Relaxed structures from a DFT study of an adlayer of SiH on Ir(100)

They can include metastable forms and reference structures, such as a clean host or a free molecule. Learned potentials proposed many of the starting structures, and made any amorphous part.

A slab (H12Ir80Si12), relaxed in rev-vdW-DF2 with the first 48 atoms held:
104
Lattice="10.9144 0 0 0 10.9144 0 0 0 25" pbc="T T F"
Ir 0 0 6
Ir 2.729 0 6
Ir 5.457 0 6
Ir 8.186 0 6
Ir 0 2.729 6
Ir 2.729 2.729 6
Ir 5.457 2.729 6
Ir 8.186 2.729 6
Ir 0 5.457 6
Ir 2.729 5.457 6
Ir 5.457 5.457 6
Ir 8.186 5.457 6
Ir 0 8.186 6
Ir 2.729 8.186 6
Ir 5.457 8.186 6
Ir 8.186 8.186 6
Ir 1.364 1.364 7.929
Ir 4.093 1.364 7.929
Ir 6.822 1.364 7.929
Ir 9.55 1.364 7.929
Ir 1.364 4.093 7.929
Ir 4.093 4.093 7.929
Ir 6.822 4.093 7.929
Ir 9.55 4.093 7.929
Ir 1.364 6.822 7.929
Ir 4.093 6.822 7.929
Ir 6.822 6.822 7.929
Ir 9.55 6.822 7.929
Ir 1.364 9.55 7.929
Ir 4.093 9.55 7.929
Ir 6.822 9.55 7.929
Ir 9.55 9.55 7.929
Ir 0 0 9.859
Ir 2.729 0 9.859
Ir 5.457 0 9.859
Ir 8.186 0 9.859
Ir 0 2.729 9.859
Ir 2.729 2.729 9.859
Ir 5.457 2.729 9.859
Ir 8.186 2.729 9.859
Ir 0 5.457 9.859
Ir 2.729 5.457 9.859
Ir 5.457 5.457 9.859
Ir 8.186 5.457 9.859
Ir 0 8.186 9.859
Ir 2.729 8.186 9.859
Ir 5.457 8.186 9.859
Ir 8.186 8.186 9.859
Ir 9.55 6.84 11.746
Ir 1.354 1.361 11.779
Ir 4.093 1.364 11.787
Ir 6.832 1.361 11.779
Ir 9.55 1.359 11.783
Ir 1.371 4.085 11.764
Ir 4.093 4.1 11.775
Ir 6.815 4.085 11.764
Ir 9.55 4.086 11.788
Ir 1.369 6.825 11.783
Ir 4.093 6.82 11.76
Ir 6.817 6.825 11.783
Ir 4.093 9.543 11.781
Ir 1.361 9.554 11.779
Ir 6.825 9.554 11.779
Ir 9.55 9.556 11.796
Ir 8.195 5.465 13.646
Ir 10.906 5.465 13.646
Ir 2.729 0.01 13.78
Ir 5.457 0.01 13.779
Ir 2.732 2.735 13.767
Ir 5.454 2.735 13.767
Ir 0.005 2.753 13.811
Ir 8.181 2.753 13.811
Ir 2.715 5.467 13.807
Ir 5.471 5.467 13.807
Ir 0.001 8.141 13.802
Ir 8.185 8.141 13.802
Ir 2.728 8.158 13.792
Ir 5.457 8.158 13.793
Ir 0.004 0.015 13.951
Ir 8.182 0.015 13.952
Si 1.499 1.402 15.24
Si 6.687 1.402 15.24
Si 4.093 4.009 15.199
Si 1.227 4.253 15.201
Si 6.958 4.253 15.201
Si 9.55 6.646 15.181
Si 4.093 6.805 15.23
Si 1.379 9.417 15.229
Si 6.807 9.416 15.229
Si 9.55 9.474 15.245
Si 4.093 9.635 15.188
Si 9.55 1.53 15.28
H 1.464 1.422 16.735
H 6.721 1.421 16.735
H 4.093 4.055 16.694
H 1.279 4.198 16.697
H 6.906 4.198 16.697
H 9.55 6.63 16.68
H 4.092 6.827 16.728
H 9.55 9.435 16.738
H 1.419 9.491 16.722
H 6.767 9.491 16.722
H 4.093 9.558 16.682
H 9.55 1.486 16.775

A slab (H13Ir80Si13), relaxed in rev-vdW-DF2 with the first 48 atoms held:
106
Lattice="10.9144 0 0 0 10.9144 0 0 0 25" pbc="T T F"
Ir 0 0 6
Ir 2.729 0 6
Ir 5.457 0 6
Ir 8.186 0 6
Ir 0 2.729 6
Ir 2.729 2.729 6
Ir 5.457 2.729 6
Ir 8.186 2.729 6
Ir 0 5.457 6
Ir 2.729 5.457 6
Ir 5.457 5.457 6
Ir 8.186 5.457 6
Ir 0 8.186 6
Ir 2.729 8.186 6
Ir 5.457 8.186 6
Ir 8.186 8.186 6
Ir 1.364 1.364 7.929
Ir 4.093 1.364 7.929
Ir 6.822 1.364 7.929
Ir 9.55 1.364 7.929
Ir 1.364 4.093 7.929
Ir 4.093 4.093 7.929
Ir 6.822 4.093 7.929
Ir 9.55 4.093 7.929
Ir 1.364 6.822 7.929
Ir 4.093 6.822 7.929
Ir 6.822 6.822 7.929
Ir 9.55 6.822 7.929
Ir 1.364 9.55 7.929
Ir 4.093 9.55 7.929
Ir 6.822 9.55 7.929
Ir 9.55 9.55 7.929
Ir 0 0 9.859
Ir 2.729 0 9.859
Ir 5.457 0 9.859
Ir 8.186 0 9.859
Ir 0 2.729 9.859
Ir 2.729 2.729 9.859
Ir 5.457 2.729 9.859
Ir 8.186 2.729 9.859
Ir 0 5.457 9.859
Ir 2.729 5.457 9.859
Ir 5.457 5.457 9.859
Ir 8.186 5.457 9.859
Ir 0 8.186 9.859
Ir 2.729 8.186 9.859
Ir 5.457 8.186 9.859
Ir 8.186 8.186 9.859
Ir 1.356 1.366 11.77
Ir 4.088 1.359 11.775
Ir 6.837 1.354 11.758
Ir 9.554 1.361 11.782
Ir 1.364 4.093 11.778
Ir 4.083 4.108 11.758
Ir 6.822 4.093 11.77
Ir 9.56 4.078 11.758
Ir 1.373 6.82 11.77
Ir 4.09 6.825 11.782
Ir 6.806 6.832 11.758
Ir 9.555 6.827 11.775
Ir 4.094 9.542 11.77
Ir 1.364 9.55 11.779
Ir 6.822 9.55 11.778
Ir 9.549 9.559 11.77
Ir 5.455 2.726 13.625
Ir 8.188 5.459 13.625
Ir 2.74 0.012 13.77
Ir 5.457 0.025 13.783
Ir 2.753 2.728 13.783
Ir 8.159 2.756 13.817
Ir 5.484 5.43 13.817
Ir 10.89 5.457 13.783
Ir 8.186 8.161 13.783
Ir 10.903 8.174 13.77
Ir 8.174 0.022 13.934
Ir 10.894 0.021 13.927
Ir 10.893 2.74 13.934
Ir 2.75 5.445 13.934
Ir 2.749 8.165 13.927
Ir 5.469 8.164 13.934
Si 1.514 1.375 15.245
Si 6.653 1.531 15.215
Si 4.26 3.924 15.215
Si 1.364 4.093 15.244
Si 9.383 4.261 15.215
Si 6.99 6.654 15.215
Si 1.214 6.811 15.245
Si 9.54 9.4 15.245
Si 1.364 9.55 15.217
Si 6.822 9.55 15.244
Si 4.104 9.7 15.245
Si 9.497 1.417 15.298
Si 4.146 6.768 15.298
H 1.48 1.359 16.741
H 6.638 1.507 16.714
H 4.236 3.91 16.714
H 1.365 4.093 16.738
H 9.408 4.276 16.714
H 7.004 6.678 16.714
H 1.248 6.827 16.741
H 9.555 9.435 16.741
H 6.822 9.55 16.738
H 1.365 9.55 16.71
H 4.088 9.666 16.741
H 9.496 1.418 16.791
H 4.146 6.768 16.791

A slab (H13Ir80Si13), relaxed in rev-vdW-DF2 with the first 48 atoms held:
106
Lattice="10.9144 0 0 0 10.9144 0 0 0 25" pbc="T T F"
Ir 0 0 6
Ir 2.729 0 6
Ir 5.457 0 6
Ir 8.186 0 6
Ir 0 2.729 6
Ir 2.729 2.729 6
Ir 5.457 2.729 6
Ir 8.186 2.729 6
Ir 0 5.457 6
Ir 2.729 5.457 6
Ir 5.457 5.457 6
Ir 8.186 5.457 6
Ir 0 8.186 6
Ir 2.729 8.186 6
Ir 5.457 8.186 6
Ir 8.186 8.186 6
Ir 1.364 1.364 7.929
Ir 4.093 1.364 7.929
Ir 6.822 1.364 7.929
Ir 9.55 1.364 7.929
Ir 1.364 4.093 7.929
Ir 4.093 4.093 7.929
Ir 6.822 4.093 7.929
Ir 9.55 4.093 7.929
Ir 1.364 6.822 7.929
Ir 4.093 6.822 7.929
Ir 6.822 6.822 7.929
Ir 9.55 6.822 7.929
Ir 1.364 9.55 7.929
Ir 4.093 9.55 7.929
Ir 6.822 9.55 7.929
Ir 9.55 9.55 7.929
Ir 0 0 9.859
Ir 2.729 0 9.859
Ir 5.457 0 9.859
Ir 8.186 0 9.859
Ir 0 2.729 9.859
Ir 2.729 2.729 9.859
Ir 5.457 2.729 9.859
Ir 8.186 2.729 9.859
Ir 0 5.457 9.859
Ir 2.729 5.457 9.859
Ir 5.457 5.457 9.859
Ir 8.186 5.457 9.859
Ir 0 8.186 9.859
Ir 2.729 8.186 9.859
Ir 5.457 8.186 9.859
Ir 8.186 8.186 9.859
Ir 6.836 1.349 11.759
Ir 1.356 1.367 11.77
Ir 4.087 1.361 11.774
Ir 9.556 1.362 11.78
Ir 1.36 4.085 11.765
Ir 4.084 4.102 11.751
Ir 6.825 4.099 11.774
Ir 9.554 4.087 11.768
Ir 1.364 6.822 11.776
Ir 4.1 6.826 11.765
Ir 6.819 6.83 11.77
Ir 9.542 6.824 11.769
Ir 4.099 9.546 11.768
Ir 6.824 9.545 11.78
Ir 1.361 9.558 11.769
Ir 9.547 9.553 11.777
Ir 5.456 2.73 13.625
Ir 2.735 0.013 13.775
Ir 5.45 0.025 13.791
Ir 2.752 2.737 13.796
Ir 8.16 2.735 13.791
Ir 5.448 5.433 13.796
Ir 8.172 5.45 13.775
Ir 0.012 5.458 13.77
Ir 2.728 5.457 13.754
Ir 0.012 8.174 13.769
Ir 2.728 8.173 13.769
Ir 0.023 0.02 13.929
Ir 8.167 0.018 13.915
Ir 5.443 8.162 13.95
Ir 8.165 8.162 13.929
Ir 0.023 2.742 13.95
Si 6.649 1.536 15.212
Si 4.24 3.945 15.191
Si 9.426 4.112 15.223
Si 1.404 4.233 15.233
Si 3.952 6.781 15.233
Si 9.677 6.796 15.216
Si 1.389 9.422 15.216
Si 9.573 9.526 15.245
Si 4.073 9.673 15.223
Si 1.54 1.379 15.27
Si 9.517 1.401 15.273
Si 6.806 6.645 15.27
Si 6.784 9.583 15.273
H 6.67 1.514 16.711
H 4.196 3.988 16.689
H 9.489 4.149 16.717
H 1.425 4.2 16.729
H 3.984 6.761 16.729
H 9.618 6.782 16.711
H 1.403 9.48 16.711
H 9.592 9.506 16.737
H 4.036 9.609 16.718
H 1.499 1.357 16.766
H 9.49 1.401 16.766
H 6.828 6.685 16.766
H 6.784 9.609 16.766

A slab (H13Ir80Si13), relaxed in rev-vdW-DF2 with the first 48 atoms held:
106
Lattice="10.9144 0 0 0 10.9144 0 0 0 25" pbc="T T F"
Ir 0 0 6
Ir 2.729 0 6
Ir 5.457 0 6
Ir 8.186 0 6
Ir 0 2.729 6
Ir 2.729 2.729 6
Ir 5.457 2.729 6
Ir 8.186 2.729 6
Ir 0 5.457 6
Ir 2.729 5.457 6
Ir 5.457 5.457 6
Ir 8.186 5.457 6
Ir 0 8.186 6
Ir 2.729 8.186 6
Ir 5.457 8.186 6
Ir 8.186 8.186 6
Ir 1.364 1.364 7.929
Ir 4.093 1.364 7.929
Ir 6.822 1.364 7.929
Ir 9.55 1.364 7.929
Ir 1.364 4.093 7.929
Ir 4.093 4.093 7.929
Ir 6.822 4.093 7.929
Ir 9.55 4.093 7.929
Ir 1.364 6.822 7.929
Ir 4.093 6.822 7.929
Ir 6.822 6.822 7.929
Ir 9.55 6.822 7.929
Ir 1.364 9.55 7.929
Ir 4.093 9.55 7.929
Ir 6.822 9.55 7.929
Ir 9.55 9.55 7.929
Ir 0 0 9.859
Ir 2.729 0 9.859
Ir 5.457 0 9.859
Ir 8.186 0 9.859
Ir 0 2.729 9.859
Ir 2.729 2.729 9.859
Ir 5.457 2.729 9.859
Ir 8.186 2.729 9.859
Ir 0 5.457 9.859
Ir 2.729 5.457 9.859
Ir 5.457 5.457 9.859
Ir 8.186 5.457 9.859
Ir 0 8.186 9.859
Ir 2.729 8.186 9.859
Ir 5.457 8.186 9.859
Ir 8.186 8.186 9.859
Ir 6.822 9.55 11.747
Ir 1.364 1.37 11.783
Ir 4.09 1.369 11.767
Ir 6.821 1.359 11.767
Ir 9.553 1.369 11.767
Ir 1.364 4.093 11.781
Ir 4.08 4.093 11.773
Ir 6.822 4.093 11.778
Ir 9.563 4.093 11.773
Ir 1.364 6.816 11.783
Ir 4.09 6.817 11.767
Ir 6.822 6.827 11.767
Ir 9.553 6.817 11.767
Ir 1.364 9.55 11.752
Ir 4.094 9.55 11.774
Ir 9.549 9.55 11.774
Ir 5.465 2.733 13.77
Ir 8.178 2.733 13.77
Ir 5.465 5.453 13.77
Ir 8.178 5.453 13.77
Ir 2.743 8.213 13.778
Ir 5.459 8.211 13.782
Ir 8.184 8.211 13.783
Ir 10.9 8.213 13.778
Ir 2.743 10.887 13.778
Ir 5.459 10.889 13.782
Ir 8.184 10.889 13.783
Ir 10.9 10.887 13.778
Ir 2.753 2.734 13.936
Ir 10.89 2.734 13.936
Ir 2.753 5.452 13.936
Ir 10.89 5.452 13.935
Si 4.12 1.222 15.224
Si 9.523 1.222 15.224
Si 1.364 1.303 15.217
Si 6.822 1.445 15.182
Si 6.822 6.741 15.182
Si 1.364 6.883 15.217
Si 4.12 6.964 15.224
Si 9.523 6.964 15.224
Si 1.364 9.55 15.209
Si 6.821 9.55 15.222
Si 1.364 4.093 15.31
Si 4.277 4.093 15.267
Si 9.367 4.093 15.267
H 1.364 1.266 16.71
H 4.142 1.292 16.718
H 9.502 1.292 16.718
H 6.821 1.372 16.676
H 6.821 6.814 16.676
H 1.364 6.921 16.71
H 4.142 6.894 16.718
H 9.502 6.894 16.718
H 6.821 9.55 16.719
H 1.364 9.55 16.706
H 1.364 4.093 16.802
H 4.247 4.093 16.762
H 9.398 4.093 16.762

A slab (H13Ir80Si13), relaxed in rev-vdW-DF2 with the first 48 atoms held:
106
Lattice="10.9144 0 0 0 10.9144 0 0 0 25" pbc="T T F"
Ir 0 0 6
Ir 2.729 0 6
Ir 5.457 0 6
Ir 8.186 0 6
Ir 0 2.729 6
Ir 2.729 2.729 6
Ir 5.457 2.729 6
Ir 8.186 2.729 6
Ir 0 5.457 6
Ir 2.729 5.457 6
Ir 5.457 5.457 6
Ir 8.186 5.457 6
Ir 0 8.186 6
Ir 2.729 8.186 6
Ir 5.457 8.186 6
Ir 8.186 8.186 6
Ir 1.364 1.364 7.929
Ir 4.093 1.364 7.929
Ir 6.822 1.364 7.929
Ir 9.55 1.364 7.929
Ir 1.364 4.093 7.929
Ir 4.093 4.093 7.929
Ir 6.822 4.093 7.929
Ir 9.55 4.093 7.929
Ir 1.364 6.822 7.929
Ir 4.093 6.822 7.929
Ir 6.822 6.822 7.929
Ir 9.55 6.822 7.929
Ir 1.364 9.55 7.929
Ir 4.093 9.55 7.929
Ir 6.822 9.55 7.929
Ir 9.55 9.55 7.929
Ir 0 0 9.859
Ir 2.729 0 9.859
Ir 5.457 0 9.859
Ir 8.186 0 9.859
Ir 0 2.729 9.859
Ir 2.729 2.729 9.859
Ir 5.457 2.729 9.859
Ir 8.186 2.729 9.859
Ir 0 5.457 9.859
Ir 2.729 5.457 9.859
Ir 5.457 5.457 9.859
Ir 8.186 5.457 9.859
Ir 0 8.186 9.859
Ir 2.729 8.186 9.859
Ir 5.457 8.186 9.859
Ir 8.186 8.186 9.859
Ir 6.822 9.568 11.734
Ir 1.364 1.368 11.783
Ir 4.095 1.371 11.771
Ir 6.822 1.369 11.784
Ir 9.548 1.371 11.771
Ir 1.364 4.094 11.778
Ir 4.09 4.09 11.783
Ir 6.822 4.089 11.774
Ir 9.553 4.09 11.783
Ir 1.364 6.818 11.782
Ir 4.083 6.809 11.759
Ir 6.822 6.814 11.773
Ir 9.56 6.809 11.759
Ir 1.364 9.548 11.752
Ir 4.088 9.555 11.771
Ir 9.555 9.555 11.771
Ir 5.47 8.194 13.63
Ir 8.173 8.194 13.63
Ir 5.463 5.496 13.8
Ir 8.18 5.496 13.8
Ir 2.757 8.21 13.796
Ir 10.886 8.21 13.796
Ir 2.742 10.884 13.781
Ir 5.459 10.858 13.798
Ir 8.184 10.858 13.798
Ir 10.901 10.884 13.78
Ir 2.749 2.727 13.902
Ir 5.464 2.719 13.922
Ir 8.179 2.719 13.922
Ir 10.894 2.727 13.903
Ir 2.748 5.495 13.918
Ir 10.895 5.495 13.918
Si 4.105 1.191 15.248
Si 9.539 1.191 15.248
Si 1.365 1.307 15.206
Si 6.822 1.27 15.237
Si 1.364 6.903 15.236
Si 4.262 7.018 15.218
Si 9.381 7.018 15.218
Si 6.821 9.364 15.174
Si 1.364 9.543 15.213
Si 1.364 4.105 15.267
Si 4.13 4.136 15.266
Si 9.513 4.136 15.266
Si 6.822 4.245 15.252
H 1.364 1.289 16.698
H 4.081 1.258 16.742
H 6.822 1.255 16.729
H 9.562 1.258 16.742
H 6.822 4.183 16.747
H 1.365 6.911 16.728
H 4.24 6.988 16.716
H 9.405 6.988 16.717
H 6.82 9.346 16.674
H 1.364 9.57 16.711
H 1.364 4.092 16.759
H 4.127 4.14 16.759
H 9.516 4.139 16.759

A slab (H14Ir80Si14), relaxed in rev-vdW-DF2 with the first 48 atoms held:
108
Lattice="10.9144 0 0 0 10.9144 0 0 0 25" pbc="T T F"
Ir 0 0 6
Ir 2.729 0 6
Ir 5.457 0 6
Ir 8.186 0 6
Ir 0 2.729 6
Ir 2.729 2.729 6
Ir 5.457 2.729 6
Ir 8.186 2.729 6
Ir 0 5.457 6
Ir 2.729 5.457 6
Ir 5.457 5.457 6
Ir 8.186 5.457 6
Ir 0 8.186 6
Ir 2.729 8.186 6
Ir 5.457 8.186 6
Ir 8.186 8.186 6
Ir 1.364 1.364 7.929
Ir 4.093 1.364 7.929
Ir 6.822 1.364 7.929
Ir 9.55 1.364 7.929
Ir 1.364 4.093 7.929
Ir 4.093 4.093 7.929
Ir 6.822 4.093 7.929
Ir 9.55 4.093 7.929
Ir 1.364 6.822 7.929
Ir 4.093 6.822 7.929
Ir 6.822 6.822 7.929
Ir 9.55 6.822 7.929
Ir 1.364 9.55 7.929
Ir 4.093 9.55 7.929
Ir 6.822 9.55 7.929
Ir 9.55 9.55 7.929
Ir 0 0 9.859
Ir 2.729 0 9.859
Ir 5.457 0 9.859
Ir 8.186 0 9.859
Ir 0 2.729 9.859
Ir 2.729 2.729 9.859
Ir 5.457 2.729 9.859
Ir 8.186 2.729 9.859
Ir 0 5.457 9.859
Ir 2.729 5.457 9.859
Ir 5.457 5.457 9.859
Ir 8.186 5.457 9.859
Ir 0 8.186 9.859
Ir 2.729 8.186 9.859
Ir 5.457 8.186 9.859
Ir 8.186 8.186 9.859
Ir 1.364 1.366 11.771
Ir 4.081 1.366 11.76
Ir 6.822 1.366 11.768
Ir 9.562 1.365 11.76
Ir 1.364 4.083 11.759
Ir 4.093 4.094 11.765
Ir 6.821 4.107 11.76
Ir 9.55 4.094 11.764
Ir 1.364 6.824 11.768
Ir 4.105 6.823 11.76
Ir 6.822 6.823 11.771
Ir 9.538 6.823 11.76
Ir 6.822 9.54 11.76
Ir 1.364 9.564 11.76
Ir 4.093 9.551 11.764
Ir 9.55 9.551 11.765
Ir 5.467 0.012 13.754
Ir 8.175 0.013 13.756
Ir 5.468 2.719 13.758
Ir 8.176 2.721 13.755
Ir 0.01 5.469 13.753
Ir 2.718 5.47 13.755
Ir 0.011 8.177 13.758
Ir 2.718 8.178 13.755
Ir 0.009 0.012 13.929
Ir 2.72 0.012 13.929
Ir 0.01 2.722 13.93
Ir 2.719 2.722 13.93
Ir 5.466 5.469 13.93
Ir 8.177 5.469 13.929
Ir 5.467 8.179 13.93
Ir 8.176 8.179 13.93
Si 4.26 1.365 15.241
Si 9.383 1.366 15.241
Si 6.822 3.929 15.24
Si 4.094 4.094 15.222
Si 9.549 4.094 15.221
Si 1.365 4.263 15.241
Si 3.925 6.823 15.241
Si 9.717 6.822 15.241
Si 1.364 9.386 15.24
Si 4.092 9.551 15.221
Si 9.551 9.551 15.222
Si 6.822 9.72 15.241
Si 1.365 1.367 15.331
Si 6.822 6.824 15.331
H 4.234 1.364 16.736
H 9.408 1.366 16.737
H 6.823 3.953 16.736
H 4.093 4.096 16.715
H 9.55 4.096 16.714
H 1.364 4.237 16.737
H 3.95 6.823 16.737
H 9.691 6.821 16.736
H 1.365 9.411 16.736
H 4.093 9.553 16.715
H 9.55 9.553 16.715
H 6.821 9.694 16.737
H 1.365 1.366 16.823
H 6.822 6.824 16.823

A slab (H14Ir80Si14), relaxed in rev-vdW-DF2 with the first 48 atoms held:
108
Lattice="10.9144 0 0 0 10.9144 0 0 0 25" pbc="T T F"
Ir 0 0 6
Ir 2.729 0 6
Ir 5.457 0 6
Ir 8.186 0 6
Ir 0 2.729 6
Ir 2.729 2.729 6
Ir 5.457 2.729 6
Ir 8.186 2.729 6
Ir 0 5.457 6
Ir 2.729 5.457 6
Ir 5.457 5.457 6
Ir 8.186 5.457 6
Ir 0 8.186 6
Ir 2.729 8.186 6
Ir 5.457 8.186 6
Ir 8.186 8.186 6
Ir 1.364 1.364 7.929
Ir 4.093 1.364 7.929
Ir 6.822 1.364 7.929
Ir 9.55 1.364 7.929
Ir 1.364 4.093 7.929
Ir 4.093 4.093 7.929
Ir 6.822 4.093 7.929
Ir 9.55 4.093 7.929
Ir 1.364 6.822 7.929
Ir 4.093 6.822 7.929
Ir 6.822 6.822 7.929
Ir 9.55 6.822 7.929
Ir 1.364 9.55 7.929
Ir 4.093 9.55 7.929
Ir 6.822 9.55 7.929
Ir 9.55 9.55 7.929
Ir 0 0 9.859
Ir 2.729 0 9.859
Ir 5.457 0 9.859
Ir 8.186 0 9.859
Ir 0 2.729 9.859
Ir 2.729 2.729 9.859
Ir 5.457 2.729 9.859
Ir 8.186 2.729 9.859
Ir 0 5.457 9.859
Ir 2.729 5.457 9.859
Ir 5.457 5.457 9.859
Ir 8.186 5.457 9.859
Ir 0 8.186 9.859
Ir 2.729 8.186 9.859
Ir 5.457 8.186 9.859
Ir 8.186 8.186 9.859
Ir 4.107 6.808 11.748
Ir 1.35 9.564 11.748
Ir 1.361 1.368 11.771
Ir 4.09 1.372 11.763
Ir 6.824 1.367 11.771
Ir 9.552 1.363 11.769
Ir 1.367 4.085 11.763
Ir 4.096 4.089 11.771
Ir 6.82 4.095 11.77
Ir 9.547 4.09 11.771
Ir 1.358 6.815 11.761
Ir 6.825 6.818 11.771
Ir 9.543 6.824 11.763
Ir 6.829 9.547 11.763
Ir 4.099 9.556 11.761
Ir 9.546 9.553 11.771
Ir 2.729 8.186 13.607
Ir 0.017 5.474 13.767
Ir 2.72 5.495 13.79
Ir 0.038 8.178 13.79
Ir 5.42 8.194 13.79
Ir 2.737 10.877 13.79
Ir 5.441 10.898 13.767
Ir 0.027 2.726 13.904
Ir 2.729 2.729 13.924
Ir 5.43 2.731 13.904
Ir 8.186 2.729 13.877
Ir 5.426 5.488 13.918
Ir 8.183 5.484 13.904
Ir 8.186 8.186 13.924
Ir 0.031 10.884 13.918
Ir 8.189 10.888 13.904
Si 4.086 1.2 15.247
Si 6.792 1.334 15.232
Si 9.58 4.123 15.232
Si 1.371 4.257 15.247
Si 9.714 6.828 15.247
Si 3.909 7.005 15.21
Si 1.548 9.366 15.21
Si 6.658 9.543 15.247
Si 1.406 1.316 15.271
Si 9.559 1.356 15.265
Si 4.051 4.141 15.271
Si 6.813 4.101 15.265
Si 6.773 6.863 15.271
Si 9.599 9.508 15.271
H 4.112 1.253 16.742
H 6.789 1.332 16.725
H 9.582 4.125 16.725
H 1.346 4.206 16.742
H 9.662 6.803 16.742
H 3.912 7.001 16.709
H 1.545 9.369 16.709
H 6.71 9.57 16.742
H 1.404 1.312 16.764
H 9.541 1.373 16.758
H 4.053 4.145 16.764
H 6.83 4.084 16.758
H 6.77 6.861 16.764
H 9.602 9.511 16.764

A slab (H14Ir80Si14), relaxed in rev-vdW-DF2 with the first 48 atoms held:
108
Lattice="10.9144 0 0 0 10.9144 0 0 0 25" pbc="T T F"
Ir 0 0 6
Ir 2.729 0 6
Ir 5.457 0 6
Ir 8.186 0 6
Ir 0 2.729 6
Ir 2.729 2.729 6
Ir 5.457 2.729 6
Ir 8.186 2.729 6
Ir 0 5.457 6
Ir 2.729 5.457 6
Ir 5.457 5.457 6
Ir 8.186 5.457 6
Ir 0 8.186 6
Ir 2.729 8.186 6
Ir 5.457 8.186 6
Ir 8.186 8.186 6
Ir 1.364 1.364 7.929
Ir 4.093 1.364 7.929
Ir 6.822 1.364 7.929
Ir 9.55 1.364 7.929
Ir 1.364 4.093 7.929
Ir 4.093 4.093 7.929
Ir 6.822 4.093 7.929
Ir 9.55 4.093 7.929
Ir 1.364 6.822 7.929
Ir 4.093 6.822 7.929
Ir 6.822 6.822 7.929
Ir 9.55 6.822 7.929
Ir 1.364 9.55 7.929
Ir 4.093 9.55 7.929
Ir 6.822 9.55 7.929
Ir 9.55 9.55 7.929
Ir 0 0 9.859
Ir 2.729 0 9.859
Ir 5.457 0 9.859
Ir 8.186 0 9.859
Ir 0 2.729 9.859
Ir 2.729 2.729 9.859
Ir 5.457 2.729 9.859
Ir 8.186 2.729 9.859
Ir 0 5.457 9.859
Ir 2.729 5.457 9.859
Ir 5.457 5.457 9.859
Ir 8.186 5.457 9.859
Ir 0 8.186 9.859
Ir 2.729 8.186 9.859
Ir 5.457 8.186 9.859
Ir 8.186 8.186 9.859
Ir 4.093 9.551 11.741
Ir 9.55 9.551 11.741
Ir 1.365 1.374 11.761
Ir 4.093 1.37 11.772
Ir 6.822 1.374 11.761
Ir 9.55 1.37 11.772
Ir 1.364 4.094 11.774
Ir 4.093 4.094 11.771
Ir 6.821 4.094 11.774
Ir 9.55 4.094 11.771
Ir 1.364 6.815 11.76
Ir 4.092 6.818 11.77
Ir 6.821 6.815 11.76
Ir 9.55 6.818 11.77
Ir 1.364 9.552 11.762
Ir 6.821 9.552 11.762
Ir 0.01 8.221 13.771
Ir 2.717 8.223 13.774
Ir 5.467 8.221 13.771
Ir 8.174 8.223 13.774
Ir 0.012 10.882 13.776
Ir 2.718 10.884 13.773
Ir 5.469 10.882 13.775
Ir 8.175 10.884 13.773
Ir 0.013 2.716 13.904
Ir 2.716 2.716 13.904
Ir 5.47 2.716 13.904
Ir 8.173 2.716 13.905
Ir 0.013 5.474 13.905
Ir 2.715 5.475 13.905
Ir 5.47 5.474 13.905
Ir 8.172 5.475 13.905
Si 1.365 1.182 15.245
Si 6.822 1.183 15.245
Si 4.093 1.294 15.208
Si 9.55 1.294 15.208
Si 4.092 6.896 15.209
Si 9.55 6.896 15.209
Si 1.364 7.009 15.245
Si 6.821 7.009 15.245
Si 4.093 9.552 15.207
Si 9.55 9.552 15.207
Si 1.364 4.095 15.292
Si 4.093 4.095 15.268
Si 6.821 4.095 15.292
Si 9.55 4.095 15.268
H 1.366 1.246 16.739
H 6.823 1.245 16.739
H 4.094 1.281 16.701
H 9.551 1.281 16.701
H 1.363 6.945 16.74
H 4.093 6.91 16.701
H 6.82 6.944 16.74
H 9.55 6.91 16.701
H 4.093 9.55 16.704
H 9.55 9.55 16.705
H 1.363 4.095 16.784
H 4.093 4.095 16.761
H 6.821 4.096 16.784
H 9.55 4.095 16.76
